DFT results

Within r2SCAN, GaBP2 (Cm) is found to have a B–neighbour distance averaged over the 4 closest atoms of 2.058 angstrom and a Ga–neighbour distance averaged over the 4 closest atoms of 2.289 angstrom.
ordered Ga0.5Al0.5BSb2 (Pmm2) was studied in r2SCAN, where its B–neighbour distance averaged over the 4 closest atoms equals 2.365 angstrom.
ScB3N4 (Pm) was studied in r2SCAN, where its B–neighbour distance averaged over the 4 closest atoms equals 1.700 angstrom.
AlMgBF8 (Cm) was studied in rVV10, where its B–neighbour distance averaged over the 4 closest atoms equals 1.423 angstrom and its Al–neighbour distance averaged over the 4 closest atoms equals 1.692 angstrom.